Computed values

1. As3 Ge2 Mg2 P1 in #5, tin-on-germanium substitution (Sn_Ge), 1 in 8: SCAN+rVV10 (remark: doubtful: it includes the strain energy of another functional's geometry) ΔE_sub 0.01 eV
2. Ti2GaC in R-3m: r2SCAN mean atomic volume 13.6 Å³/atom
3. Cd2 Mg2 S5 Zn1 in #44, tellurium-on-sulfur substitution (Te_S) (site 5 of 5), 1 in 15: HSE06 (remark: doubtful: it includes the strain energy of another functional's geometry) ΔE_sub 1.07 eV
4. Au1 Hg2 In1 S4 in #31: HSE06 mean atomic volume 25.7 Å³/atom